First-principles data

We ran r²SCAN on BiNbSe [#12] and found that its resistivity times mean free path along worst axis is 66.6 ×10⁻¹⁶ Ω m².
We ran r²SCAN on Pt5Cu2Au [Pbam] and found that its resistivity times mean free path along worst axis is 10.6 ×10⁻¹⁶ Ω m².